PBEsol ΔSCF on r2SCAN+rVV10 geometries gives a C atom (in C3H8N; bonded to 3 H and N) of the adsorbed product of the step Hf(NEtMe)4 → Hf(NEtMe)3* + NEtMe* on bare m-HfO$_2$($\bar{1}$11) surface (adsorbed at an areal density of 0.76/nm²) (remark: not checked against measurements; the product may have lower forms) a core-level C 1s binding-energy shift relative to C bonded to 3 H and N in gaseous Hf(NEtMe)4, a mean over 4 such atoms of -0.66 eV.

r2SCAN ΔSCF on r2SCAN+rVV10 geometries predicts that a C atom (in CH3O3Zn; bonded to 3 H and O) of the adsorbed product of the step O-ZnMe* + O3 → O-Zn(OOOMe)* (earlier: ZnMe2 binds at O-H and loses Me as CH4) on α-cristobalite SiO2(101) with 4.9 single silanols per nm² (coverage 0.61 per nm²) (remark: not checked against measurements; the product may have lower forms) has a core-level C 1s binding-energy shift (relative to C bonded to 3 H and Zn in gaseous ZnMe2) of 2.92 eV, an initial-state part of the C 1s shift (relative to C bonded to 3 H and Zn in gaseous ZnMe2) of 2.95 eV and a final-state (screening) part of the C 1s shift (relative to C bonded to 3 H and Zn in gaseous ZnMe2) of -0.03 eV.